{"formula": "hexagonal Os (osmium)", "sg": "P63/mmc", "case": "Se solute atom at an Os lattice site near the I2 SF on (0001)", "xc": "RPBE on r2SCAN geometries", "remark": "not checked against measurements; the reference site may not be converged", "segregation energy at the site closest to the fault plane (negative = bound) [eV]": -0.753}
{"formula": "one Rh atom filling a single Co vacancy 0.9 Å beneath the Co/Si-terminated (100) facet of CoSi", "xc": "BEEF-vdW on rescaled rev-vdW-DF2 geometries", "remark": "the same calculation in rev-vdW-DF2 missed its lab check on pure metals", "segregation energy relative to the equivalent site 4.3 Å below the surface (negative if this site is favored) [eV]": -0.42}
{"formula": "cubic RhAl (rhodium aluminide)", "sg": "Pm-3m", "case": "cobalt on a rhodium site at an antiphase domain boundary lying on (110), with a shift of 1/2[1-11], after sliding sideways from the ideal structure", "xc": "RPBE on r2SCAN geometries", "remark": "not checked against measurements; this method finds another magnetic state", "segregation energy at the site closest to the fault plane (negative = bound) [eV]": 0.087, "segregation energy at the lowest-energy site near the fault (negative = bound) [eV]": 0.023}
{"formula": "substitutional Pd on the Ta site 0.6 Å below the N-terminated ε-TaN(10-11) surface", "xc": "rev-vdW-DF2", "remark": "this method missed its lab check on pure metals; reference state: metastable, as a structure with a displaced host atom lies over 1 eV lower", "segregation energy relative to the equivalent site 3.7 Å below the surface (negative if this site is favored) [eV]": -3.60}